Calculated properties

BiGa4Sb3 (P-43m, No. 215) by r2SCAN+rVV10 → LSPR quality factor −ε′/ε″ (λ = 250 nm) 0.43
BiIn4Sb3 (P-43m, No. 215) by r2SCAN+rVV10 → LSPR quality factor −ε′/ε″ (λ = 250 nm) 0.37